Computed values

Crystal; Case; Functional; Remark; net per-cycle Ir growth at 200 °C [atoms/nm²]
thermal ALD of Ir on Ir(211) using CpIr(1,3-butadiene) and H₂O; doses: 10 Pa for 2 s then 100 Pa for 10 s, with 5 s purges; a mean-field microkinetic model on rev-vdW-DF2 (worse than guessing on published processes); "this model missed its lab check; every site acts as a step edge in the model; the precursor already loosens a ligand as it lands; the model has no sink for the precursor's carbon, so any that stays limits growth; no growth of Ir, with solid C favoured; that may be false, as this functional puts deposition too far uphill; not yet steady"; 0.00
thermally activated ALD of IrSi using IrF₆/SiHCl₃/H₂ cycles on IrSi(011) terminated by silicon (cell edges b < a < c); doses: 10 Pa for 2 s then 100 Pa for 10 s then 100 Pa for 10 s, with 5 s purges; a mean-field microkinetic model on optB88-vdW//rev-vdW-DF2 (worse than guessing on published processes); "this model missed its lab check; saturation is unsure, as dense layers rebuild the surface; no growth of IrSi; that may be false, as this functional puts deposition too far uphill"; 0.079